| crystal | symmetry | case | method | surface energy [J/m2] |
|---|---|---|---|---|
| D03 Fe3Co | Fm-3m | (331) surface | r2SCAN | 2.78 |